{"compound": "bare amorphous InGaZnO₄", "system": "band of the Al-C stretch of CH3 bonded to Al (one mode per cell) at the reacting site before the step AlMe2* → AlMe* + Me* (earlier: AlMe3 monomer dissociates at its bond to Me), 1.2 nm² cell", "method": "DFT-PBEsol", "remark": "not checked against measurements; one small patch, and a learned potential made the glass", "IR intensity per cell with the field normal to the surface [km/mol]": 2.3}
{"compound": "clean (111) surface of copper", "system": "band of the skeletal bend at C bonded to Mo and O (mixed with the skeletal bend at Mo bonded to five C and four Cu; the 2nd highest in wavenumber of 3 such; 4 modes per cell) at the reacting site after the step Mo(CO)6 → Mo(CO)5* + CO*, 0.9 nm² cell", "method": "DFT-PBEsol", "remark": "not checked against measurements; the product may have lower forms", "IR intensity per cell with the field normal to the surface [km/mol]": 3.2}
{"compound": "low-cristobalite SiO₂(101) (single-silanol coverage: 4.9 nm⁻²)", "system": "band of the rock of CH3 bonded to O (2 modes per cell) at the reacting site after the step O-HfCl3* + MeOH → O-HfCl2(OMe)* + HCl (earlier: HfCl4 binds at O-H and loses Cl as HCl), 1.6 nm² cell", "method": "r²SCAN+rVV10", "remark": "not checked against measurements; the product may have lower forms", "IR intensity per cell with the field normal to the surface [km/mol]": 1.8}
{"compound": "hydroxylated hexagonal La2O3(0001), with 10.0 OH per nm²", "system": "band of the O-H stretch of OH bonded to three La (3 modes per cell) at the reacting site before the step O-H* + HfCl4 → O-HfCl3* + HCl, 1.2 nm² cell", "method": "rev-vdW-DF2", "remark": "not checked against measurements; one of several forms of this termination", "IR intensity per cell with the field normal to the surface [km/mol]": 19}
{"compound": "clean (0001) surface of ruthenium", "system": "band of the Ru-C stretch of CH bonded to two C and Ru (mixed with the skeletal bend at CH bonded to two C and Ru; one mode per cell) at the reacting site after the step C5H5* → C5H4* + H* (earlier: Cp is adsorbed alone), 1.0 nm² cell", "method": "rev-vdW-DF2", "remark": "not checked against measurements; the product may have lower forms", "IR intensity per cell with the field normal to the surface [km/mol]": 0.0}
{"compound": "hydroxylated m-HfO₂(001) surface at a bridging OH coverage of 7.6 nm⁻²", "system": "band of the O-H stretch of hydrogen-bonded OH bonded to two Hf (one mode per cell) at the reacting site before the step O-H* + O-MoO2Cl* → (O)2MoO2* + HCl (earlier: MoO2Cl2 binds at O-H and loses Cl as HCl), 1.1 nm² cell", "method": "DFT-PBEsol", "remark": "not checked against measurements; rough, from few k-points", "per-cell infrared absorption intensity summed over x and y in the surface plane [km/mol]": 3300}
{"compound": "clean (110) surface of molybdenum", "system": "band of the symmetric Mo-Si stretch of SiH bonded to three Mo (one mode per cell) at the reacting site before the step Cl* + SiH3* → SiH3Cl (earlier: SiH3Cl dissociates at its bond to Cl), 1.1 nm² cell", "method": "rev-vdW-DF2", "remark": "not checked against measurements", "IR intensity per cell with the field normal to the surface [km/mol]": 1.4}
{"compound": "β-Si3N4(0001) with 6.0 NH2 and 6.0 NH per nm²", "system": "band of the rock of NH2 bonded to Si (2 modes per cell) at the reacting site after the step N-H* + Mo(NtBu)2(NMe2)2 → N-Mo(NtBu)2(NMe2)* + HNMe2, 1.5 nm² cell", "method": "r²SCAN+rVV10", "remark": "not checked against measurements; the product may have lower forms", "IR intensity per cell with the field normal to the surface [km/mol]": 0.3}
{"compound": "clean Si(001)-2×1", "system": "band of the rock of SiH2 bonded to Cl and Ge (one mode per cell) at the reacting site after the step SiH3Cl(g) → SiH2Cl* + H* (at neighbouring atoms of two dimers in one row (bare Si and bare Ge)), 2.4 nm² cell", "method": "r²SCAN+rVV10", "remark": "not checked against measurements; the product may have lower forms", "IR intensity per cell with the field normal to the surface [km/mol]": 0.1}
{"compound": "bare W(110)", "system": "band of the C-H stretch of CH3 bonded to Si and W (mixed with the antisymmetric C-H stretch of CH3 bonded to N; the higher in wavenumber of 2 such; 2 modes per cell) at the reacting site after the step SiMe3(NMe2) → SiMe3* + NMe2*, 1.1 nm² cell", "method": "r²SCAN+rVV10", "remark": "not checked against measurements; the product may have lower forms", "IR intensity per cell with the field normal to the surface [km/mol]": 8.1}
{"compound": "clean (111) surface of rhodium", "system": "band of the rock of CH3 bonded to Al and Rh (the higher in wavenumber of 2 such; one mode per cell) at the reacting site after the step AlMe3 → AlMe2* + Me*, 1.0 nm² cell", "method": "DFT-PBEsol", "remark": "not checked against measurements; the product may have lower forms", "IR intensity per cell with the field normal to the surface [km/mol]": 0.0}
{"compound": "clean (111) surface of iridium", "system": "band of the symmetric Ga-C stretch of CH3 bonded to Ga (one mode per cell) at the reacting site after the step GaMe3 → GaMe2* + Me*, 1.0 nm² cell", "method": "r²SCAN+rVV10", "remark": "not checked against measurements; the product may have lower forms", "IR intensity per cell with the field normal to the surface [km/mol]": 2.9}
{"compound": "hydroxylated m-ZrO₂(001) surface at a bridging OH coverage of 7.5 nm⁻²", "system": "band of the bend of OH bonded to two Zr (the 4th highest in wavenumber of 4 such; one mode per cell) at the reacting site after the step O-H* + MoO2Cl2 → O-MoO2Cl* + HCl, 1.1 nm² cell", "method": "r²SCAN+rVV10", "remark": "not checked against measurements; the product may have lower forms; less sure, as it couples to atoms that were held", "IR intensity per cell with the field normal to the surface [km/mol]": 11}
{"compound": "clean germanium (100) surface with p(2×2) dimer buckling", "system": "band of the N-C stretch of CH2 bonded to C and N (2 modes per cell) at the reacting site after the step Hf(NEtMe)4 → Hf(NEtMe)3* + NEtMe*, 1.3 nm² cell", "method": "DFT-PBEsol", "remark": "not checked against measurements; another conformer than in r2SCAN+rVV10; the product may have lower forms; rough, from few k-points", "per-cell infrared absorption intensity summed over x and y in the surface plane [km/mol]": 130}